3R-molybdenum(IV) selenide, +0.75% uniaxial strain along [11-20] by GFN1-xTB (tight binding) → lowest zone-center optical phonon frequency (negative if imaginary) 129.7 1/cm
NiMoZrHf (P4mm) by DFT (PBEsol) → lowest zone-center optical phonon frequency (negative if imaginary) 82.33 1/cm
CuRuAl₂ (Fm3̄m) by r2SCAN meta-GGA → lowest zone-center optical phonon frequency (negative if imaginary) 161.7 1/cm, EPC constant λ 0.356, electronic MFP λe (T = 300 K) 9.712 nm
CuGeSbTe (R3m) by SevenNet-0 (machine-learned potential) → lowest zone-center optical phonon frequency (negative if imaginary) 36.83 1/cm
PbSrSO₆ (P312) by SevenNet-l3i5+D3(BJ) (machine-learned potential) → lowest zone-center optical phonon frequency (negative if imaginary) 57.36 1/cm
Ti6HfAl (P-6m2), +1% biaxial strain in the (0001) plane, other dimensions held by PET-OMat-S (machine-learned potential) → lowest zone-center optical phonon frequency (negative if imaginary) 40.14 1/cm
PbCaSO₆ (P312) by HISS+SOC → lowest zone-center optical phonon frequency (negative if imaginary) 83.70 1/cm
WSrCd₂O₆ (C2/m) by r2SCAN meta-GGA → lowest zone-center optical phonon frequency (negative if imaginary) 33.80 1/cm, mean clamped-ion dielectric constant 4.854, n_avg (long-wavelength limit, mean over directions) 2.203